Calculated properties

hafnium monoxide (HfO) (P-62m)
functional: DFT-PBEsol
DOS within ~0.4 eV of E<sub>F</sub>: 0.055 states/eV per atom

barium polonide (BaPo) (Fm-3m), Rb<sub>Ba</sub>, site fraction 1/16
functional: DFT-PBEsol
ΔE<sub>sub</sub>: 2.49 eV

FHK<sub>2</sub> (10-10) (R-3m), 6.7 Å thick film
functional: DFT-HSE06
vertical distance between the film's topmost and bottommost nuclei: 6.860 Å
shortest interatomic distance: 2.437 Å

Sb<sub>3</sub>Sc<sub>4</sub>Se (Pmm2), S<sub>Se</sub>, site fraction 1/4
functional: DFT (LDA)
remark: doubtful: it includes the strain energy of another functional's geometry
ΔE<sub>sub</sub>: -0.33 eV

C<sub>2</sub>Ta<sub>2</sub>Ti (C2/c)
functional: DFT-HSE06
DOS within ~0.2 eV of E<sub>F</sub>: 0.415 states/eV per atom

As<sub>2</sub>Rb<sub>2</sub>Sn (Ibam), Ga<sub>Sn</sub>, Ga doping level: 10%
functional: DFT-r2SCAN
net spin magnetisation per cell: 0.953 μ_B
largest single-site spin moment (m<sub>max</sub>): 0.101 μ_B

CCuKSi (P4mm)
functional: DFT-HSE06
CBM effective mass: 0.43 mₑ

GaZr<sub>2</sub> (P6<sub>3</sub>/mmc), neutral V<sub>Zr</sub> (14-fold site), 36-atom host supercell
functional: DFT-r2SCAN
mean radial shift ⟨Δr⟩ of the defect's first neighbours (negative if inward): -0.018 Å
largest displacement magnitude among host-lattice atoms: 0.274 Å

trigonal bismuth trifluoride (0001), 3.6 Å thick film
functional: DFT-HSE06
calculated band-gap energy: 5.04 eV

CaO<sub>4</sub>Tl<sub>2</sub> (Cmcm)
functional: HISS
calculated largest energy gap near the Fermi level: 1.643 eV
calculated gap between the highest occupied and lowest unoccupied levels: 1.643 eV

CoCuH<sub>6</sub>K<sub>2</sub> (11-20) (P-3m1), 8.3 Å thick film
functional: DFT-PBEsol
ionization potential (IP): 3.15 eV

L12 TiAl3 (Pm-3m), (111) surface, 9.1 Å film
functional: r2SCAN+rVV10
DOS within ~0.2 eV of E<sub>F</sub>: 0.370 states/eV per atom

CuErPb (P6<sub>3</sub>mc)
functional: DFT-PBEsol
volume per atom: 21.9 Å³ per atom

CaIn<sub>7</sub>Pd<sub>2</sub> (I4/mmm), neutral Ca<sub>Pd</sub>, 30-atom host supercell, chemical potentials taken from the elemental phases
functional: DFT-r2SCAN
formation energy E<sub>f</sub>: 2.29 eV

Bi2Al4O9 (Pbam), In substituting for Al (6-fold site), 1 in 8
functional: DD-r2SCANH+SOC
calculated largest energy gap near the Fermi level: 5.189 eV
calculated gap between the highest occupied and lowest unoccupied levels: 5.189 eV

Cr<sub>5</sub>MgSe<sub>8</sub> (I-4m2)
functional: HSEsol
largest single-site spin moment (m<sub>max</sub>): 3.586 μ_B

yttrium fluoroselenide (YSeF) (P4/nmm), neutral V<sub>Se</sub>, 24-atom host supercell
functional: DFT-PBEsol
remark: doubtful
net spin magnetisation per cell: 0.222 μ_B
largest single-site spin moment (m<sub>max</sub>): 0.011 μ_B

Fe<sub>2</sub>PdTi<sub>3</sub> (110) (P4/mmm), 4.1 Å thick film
functional: r2SCAN+rVV10
surface formation energy: 2.49 J/m^2

GeLaPt<sub>2</sub> (Pnma)
functional: DFT-r2SCAN
volume per atom: 20.0 Å³ per atom

GePt<sub>2</sub>Y (110) (Pnma), 7.6 Å thick film
functional: BLYP
DOS within ~0.2 eV of E<sub>F</sub>: 0.441 states/eV per atom

MgNiSi (Pnma)
functional: MS-B86bl
remark: doubtful: it includes the strain energy of another functional's geometry
formation energy from the elements: -0.39 eV/atom

Ca2BiSb (R3m), (11-20) surface, 9.8 Å film
functional: DFT-r2SCAN
conduction band minimum below the vacuum level: 3.82 eV

Pd<sub>3</sub>Ta, film with its surfaces parallel to the (10-10) planes, film thickness ca. 14 Å, Miller–Bravais indices {10-10} in the hexagonal parent, Ni substitution at the outermost Pd positions
functional: DFT-HSE06
calculated band-gap energy: 0.00 eV

BrClHTl (010) (Cm), 7.5 Å thick film
functional: optB88-vdW
remark: doubtful: it includes the strain energy of another functional's geometry
surface formation energy: 0.18 J/m^2

Hf<sub>2</sub>Mo<sub>3</sub>Si<sub>4</sub> (P2<sub>1</sub>/c)
functional: HSEsol
DOS within ~0.4 eV of E<sub>F</sub>: 0.438 states/eV per atom

BaPbHf2O6 (Imm2)
functional: DFT-PBEsol
formation energy from the elements: -3.09 eV/atom

SSe<sub>5</sub>Zn<sub>6</sub> (R3)
functional: DFT-r2SCAN
unit cell dimension a: 6.870 Å
cell length c: 19.55 Å

Ga<sub>2</sub>Mn<sub>5</sub>Zn (100) (I4/mmm), 5.6 Å thick film
functional: HSE12
DOS within ~0.2 eV of E<sub>F</sub>: 0.269 states/eV per atom
spin polarization around the Fermi energy: -8.53 %
largest single-site spin moment (m<sub>max</sub>): 4.088 μ_B

GaMgPdRh (F-43m), neutral V<sub>Pd</sub>, 32-atom host supercell
functional: DFT-r2SCAN
DOS within ~0.4 eV of E<sub>F</sub>: 0.344 states/eV per atom

PbTe<sub>2</sub>Zn (P3m1), 2D slab, 2-layer slab
functional: DFT-PBEsol
calculated minimum direct band gap: 1.025 eV

AgF<sub>4</sub>Sc (P2<sub>1</sub>/c)
functional: DFT-PBEsol
hole effective mass (harmonic mean over directions): 2.602 mₑ
isotropic shear modulus μ (Hill approximation): 15.88 GPa
Young's modulus (Voigt–Reuss–Hill average): 40.72 GPa
Poisson's ratio (Voigt–Reuss–Hill average): 0.282
longitudinal sound velocity v<sub>l</sub> (polycrystalline): 3.454 km s⁻¹

Al<sub>2</sub>CTa<sub>3</sub> (P4<sub>1</sub>32), B<sub>C</sub>, site fraction 1/4
functional: DFT-r2SCAN
unit cell dimension a: 7.085 Å
⟨d⟩ from the doped site to its 6 NNs: 2.252 Å
relative change in volume per atom: 0.938 %